formula	symmetry	method	total energy with respect to the P1 structure [meV per atom]
tetragonal WO3	P4/ncc	PBE	-37.18
α-quartz silicon(IV) oxide	P3221, trigonal	non-SCC DFTB (tight binding)	-26.71